HgSb2 (space group P-3m1)
functional: r2SCAN+rVV10
Fermi-level DOS including spin-orbit effects: 0.32 per eV per atom

Zr$_{3}$SnS (space group Pnma)
functional: r2SCAN
Fermi-level DOS including spin-orbit effects: 0.40 per eV per atom